DFT results

rev-vdW-DF2 gives WNbVSi6 in P2 a calculated band gap of 0.0 eV.

HSE06@PBE gives trigonal Si3P4 in #159 a calculated band gap of 1.3 eV.

HSEsol predicts that monoclinic Sn7Si5 in #5 has a calculated band gap of 0.7 eV.

LDA predicts that InBPAs in P3m1 (-1.6% biaxial strain in the (10-10) plane) has a calculated band gap of 0.0 eV.

PBE predicts that monoclinic Hf2TiVO8 in #8 has a calculated band gap of 0.2 eV.

PBEsol predicts that monoclinic In2Ga2As3Sb in #8 (-3% biaxial strain in the (001) plane) has a calculated band gap of 0.0 eV.

HSE06@PBE gives NaAgO in I4/mmm (+2% uniaxial strain along [001]) a calculated band gap of 2.4 eV.

LDA gives hexagonal Ta2VN3 in #174 (-0.75% biaxial strain in the (0001) plane) a calculated band gap of 0.0 eV.